DFT results

With transition-state theory on r2SCAN+rVV10, we obtain for the reaction [C4H9S]* + ZnEt2 → Et* + [C4H9S]ZnEt (ZnEt2 = diethylzinc) at a full inhibitor layer of butanethiol (bound by BuSH → C4H9S* + ½ H2; 5.6 per nm²) on clean TiN(100) (1.78 nm² slab cell, gas phase at 10 Pa) (remark: not checked against measurements; from a constrained structure, not a true saddle; in the adsorbed product the ligand only bridges to the surface; its electronic state is in doubt; other bonds change too; the products lie above the transition state; the reference layer relaxed to a lower form; the top may be a constrained point on the way into the layer; with estimated vibrations) a log₁₀ of the net reaction rate per surface site (s⁻¹) at 150 °C, side reactions ignored of -19.7, a log₁₀ of the net reaction rate per surface site (s⁻¹) at 250 °C, side reactions ignored of -15.0 and a log₁₀ of the net reaction rate per surface site (s⁻¹) at 350 °C, side reactions ignored of -11.9.
Calculations on the reaction Hf(MeCp)2Me(OMe) → C14H19HfO* + H* (by C-H scission; Hf(MeCp)2Me(OMe) = methoxo(methyl)bis(methylcyclopentadienyl)hafnium) at a full inhibitor layer of butanethiol (bound by BuSH → C4H9S* + ½ H2; 6.1 per nm²), less one molecule per cell, on clean W(110) (1.48 nm² slab cell, gas phase at 10 Pa) with transition-state theory on optB88-vdW//r2SCAN+rVV10 (remark: not checked against measurements; an unconfirmed saddle; assumes that the H is carried off; the reference layer relaxed to a lower form; with estimated vibrations) yield a log₁₀ of the net reaction rate per surface site (s⁻¹) at 150 °C, side reactions ignored of -17.7, a log₁₀ of the net reaction rate per surface site (s⁻¹) at 250 °C, side reactions ignored of -15.2 and a log₁₀ of the net reaction rate per surface site (s⁻¹) at 350 °C, side reactions ignored of -13.4.
Calculations on the reaction O-H* + HfCl4 → O-HfCl3* + HCl at a full inhibitor layer of pinacolborane (bound by HBpin + H* → BC6H12O2* + H2; 3.3 per nm²), less one molecule per cell, on amorphous HfO<sub>2</sub> with 6.7 OH per 100 Å² of surface (1.19 nm² slab cell, gas phase at 10 Pa) with transition-state theory on HSE06-D3(BJ)//r2SCAN+rVV10 (remark: not checked against measurements; from a constrained structure, not a true saddle; one patch of a glass that a learned potential made; the rate leaves out the wait in a deeper state, so may be far too fast; the top may be a constrained point on the way into the layer; with estimated vibrations) yield a log₁₀ of the net reaction rate per surface site (s⁻¹) at 150 °C, side reactions ignored of 4.2, a log₁₀ of the net reaction rate per surface site (s⁻¹) at 250 °C, side reactions ignored of 4.1 and a log₁₀ of the net reaction rate per surface site (s⁻¹) at 350 °C, side reactions ignored of 4.0.
With transition-state theory on r2SCAN+rVV10, we obtain for the reaction MoO2Br2 → MoO2Br* + Br* on model Ru native oxide: disordered RuO<sub>2</sub> overlayer on Ru(0001), 3.8 OH per nm² (1.57 nm² slab cell, gas phase at 10 Pa) (remark: this method missed its lab check on sticking probabilities; includes a change of the surface's moments; one patch of a glass that a learned potential made; the adsorbed molecule has a nearly broken bond; the product can fall back, so it assumes a further step that takes 1 s; the product may have a lower form; the saddle may be that of another motion; with estimated vibrations) a log₁₀ of the net reaction rate per surface site (s⁻¹) at 150 °C, side reactions ignored of -11.9, a log₁₀ of the net reaction rate per surface site (s⁻¹) at 250 °C, side reactions ignored of -9.5, a log₁₀ of the net reaction rate per surface site (s⁻¹) at 350 °C, side reactions ignored of -7.9 and a log₁₀ of the net reaction rate per surface site (s⁻¹) at 450 °C, side reactions ignored of -6.8.
Calculations on the reaction [C6H12BO2]* + Ru(tmm)(CO)3 → [C6H12BO2]Ru(tmm)(CO)2* + CO (Ru(tmm)(CO)3 = tricarbonyl(trimethylenemethane)ruthenium) at a full inhibitor layer of pinacolborane (bound by HBpin → BC6H12O2* + ½ H2; 2.5 per nm²) on clean Ru(0001) (1.57 nm² slab cell, gas phase at 10 Pa) with transition-state theory on optB88-vdW//r2SCAN+rVV10 (remark: not checked against measurements; a structure isn't fully relaxed; from a constrained structure, not a true saddle; the final products' energy is unknown; with estimated vibrations) yield a log₁₀ of the net reaction rate per surface site (s⁻¹) at 150 °C, side reactions ignored of -33.7, a log₁₀ of the net reaction rate per surface site (s⁻¹) at 250 °C, side reactions ignored of -27.5 and a log₁₀ of the net reaction rate per surface site (s⁻¹) at 350 °C, side reactions ignored of -23.3.
Calculations on the reaction SiH3(NSi2H6) → SiH3* + NSi2H6* at a full inhibitor layer of butanethiol (bound by BuSH → C4H9S* + ½ H2; 6.1 per nm²), less one molecule per cell, on clean Cu(111) (1.48 nm² slab cell, gas phase at 10 Pa) with transition-state theory on optB88-vdW//r2SCAN+rVV10 (remark: not checked against measurements; from a constrained structure, not a true saddle; includes a rearrangement of the surface; other bonds change too; the inhibitors move aside, over an unknown barrier; the product can fall back, so it assumes a further step that takes 1 s; with estimated vibrations) yield a log₁₀ of the net reaction rate per surface site (s⁻¹) at 150 °C, side reactions ignored of -32.2, a log₁₀ of the net reaction rate per surface site (s⁻¹) at 250 °C, side reactions ignored of -29.0 and a log₁₀ of the net reaction rate per surface site (s⁻¹) at 350 °C, side reactions ignored of -26.7.
With transition-state theory on rev-vdW-DF2//r2SCAN+rVV10, we obtain for the reaction MoCl5 → MoCl4* + Cl* at a full inhibitor layer of butylphosphonic acid (bound by BuPO3H2 → PC4H10O3* + ½ H2; 5.4 per nm²) on clean Co(0001) (1.47 nm² slab cell, gas phase at 10 Pa) (remark: not checked against measurements; a surface atom is drawn up, over an unknown barrier; an upper limit; from a constrained structure, not a true saddle; the adsorbed precursor is ionized, so this holds only at about one per cell; the final products' energy is unknown; the true top may be higher; with estimated vibrations) a log₁₀ of the net reaction rate per surface site (s⁻¹) at 250 °C, side reactions ignored of -38.3, a log₁₀ of the net reaction rate per surface site (s⁻¹) at 400 °C, side reactions ignored of -30.0 and a log₁₀ of the net reaction rate per surface site (s⁻¹) at 550 °C, side reactions ignored of -24.7.
Calculations on the reaction N-H* + Hf(MeCp)2Me(OMe) → N-Hf(MeCp)2(OMe)* + CH4 (Hf(MeCp)2Me(OMe) = methoxo(methyl)bis(methylcyclopentadienyl)hafnium) on NH<sub>2</sub>-functionalized α-cristobalite SiO<sub>2</sub>(101) (4.9 groups nm⁻²) (1.63 nm² slab cell, gas phase at 10 Pa) with transition-state theory on ωB97M-V//r2SCAN+rVV10 (remark: r2SCAN+rVV10 missed its lab check on sticking probabilities; the slab has a lower form; the surface is metastable, as it has a lower form; with estimated vibrations) yield a log₁₀ of the net reaction rate per surface site (s⁻¹) at 150 °C, side reactions ignored of -9.7, a log₁₀ of the net reaction rate per surface site (s⁻¹) at 250 °C, side reactions ignored of -8.7, a log₁₀ of the net reaction rate per surface site (s⁻¹) at 350 °C, side reactions ignored of -8.0 and a log₁₀ of the net reaction rate per surface site (s⁻¹) at 450 °C, side reactions ignored of -7.5.
Calculations on the reaction [C8H17O3P]H* + HfCl4 → [C8H17O3P]HfCl3* + HCl at a full inhibitor layer of octylphosphonic acid (bound by OctPO3H2 + NH2* → PC8H18O3* + NH3; 4.3 per nm²) on a-Si<sub>3</sub>N<sub>4</sub> with 4.3 NH<sub>2</sub>/nm² and 4.3 NH/nm² (1.16 nm² slab cell, gas phase at 10 Pa) with transition-state theory on HSE06-D3(BJ)//r2SCAN+rVV10 (remark: not checked against measurements; a chelated product may be lower; from a constrained structure, not a true saddle; its edge-sharing tetrahedra may be unusually reactive; one patch of a glass that a learned potential made; the slab has a lower form; the top may be a constrained point on the way into the layer; with estimated vibrations) yield a log₁₀ of the net reaction rate per surface site (s⁻¹) at 150 °C, side reactions ignored of -14.3, a log₁₀ of the net reaction rate per surface site (s⁻¹) at 250 °C, side reactions ignored of -11.9 and a log₁₀ of the net reaction rate per surface site (s⁻¹) at 350 °C, side reactions ignored of -10.2.
With transition-state theory on rev-vdW-DF2//r2SCAN+rVV10, we obtain for the reaction N-H* + HfCp(NMe2)3 → N-Hf(C5H5)(NMe2)2* + HNMe2 (HfCp(NMe2)3 = (cyclopentadienyl)tris(dimethylamido)hafnium) on NH<sub>2</sub>- and H-passivated Si(100)-(2×1) with one of each on every dimer and the NH<sub>2</sub> groups lined up on a single side of the row (1.18 nm² slab cell, gas phase at 10 Pa) (remark: this method missed its lab check on sticking probabilities) a log₁₀ of the net reaction rate per surface site (s⁻¹) at 150 °C, side reactions ignored of -3.8, a log₁₀ of the net reaction rate per surface site (s⁻¹) at 250 °C, side reactions ignored of -4.0, a log₁₀ of the net reaction rate per surface site (s⁻¹) at 350 °C, side reactions ignored of -4.2 and a log₁₀ of the net reaction rate per surface site (s⁻¹) at 450 °C, side reactions ignored of -4.3.
With transition-state theory on HSE06-D3(BJ)//r2SCAN+rVV10, we obtain for the reaction O-H* + Ru(EtCp)(NC4H4) → O-Ru(EtCp)* + pyrrole (Ru(EtCp)(NC4H4) = (ethylcyclopentadienyl)(pyrrolyl)ruthenium) on amorphous MoO<sub>3</sub> with 4.1 OH/nm² (model of the native oxide on Mo) (1.46 nm² slab cell, gas phase at 10 Pa) (remark: r2SCAN+rVV10 missed its lab check on sticking probabilities; an upper limit; from a constrained structure, not a true saddle; one patch of a glass that a learned potential made; with estimated vibrations) a log₁₀ of the net reaction rate per surface site (s⁻¹) at 150 °C, side reactions ignored of 0.3, a log₁₀ of the net reaction rate per surface site (s⁻¹) at 250 °C, side reactions ignored of 0.7, a log₁₀ of the net reaction rate per surface site (s⁻¹) at 350 °C, side reactions ignored of 0.3 and a log₁₀ of the net reaction rate per surface site (s⁻¹) at 450 °C, side reactions ignored of 0.1.
With transition-state theory on optB88-vdW//r2SCAN+rVV10, we obtain for the reaction [C4H9S]* + AlCl3 → Cl* + [C4H9S]AlCl2 at a full inhibitor layer of butanethiol (bound by BuSH → C4H9S* + ½ H2; 5.9 per nm²) on clean Mo(110) (1.54 nm² slab cell, gas phase at 10 Pa) (remark: not checked against measurements; from a constrained structure, not a true saddle; the products lie above the transition state; the top may be a constrained point on the way into the layer; with estimated vibrations) a log₁₀ of the net reaction rate per surface site (s⁻¹) at 150 °C, side reactions ignored of -21.3, a log₁₀ of the net reaction rate per surface site (s⁻¹) at 250 °C, side reactions ignored of -17.2 and a log₁₀ of the net reaction rate per surface site (s⁻¹) at 350 °C, side reactions ignored of -14.3.